Simulation summary

DFT-PBEsol predicts that monoclinic Ag2 As1 P1 Se2 (P2_1/m, monoclinic) (1/1 SL) (remark: doubtful: the average over energy may be far from the value at the Fermi level itself, and can even change the other way) has a density of electronic states g(E) within roughly 0.4 eV on either side of the Fermi level of 0.154 states/eV per atom.
PET-OMAD-S (machine-learned potential) predicts that CsKCAs2 (C2/m) (2 + 2 superlattice) has a heat of formation of 0.08 eV atom⁻¹.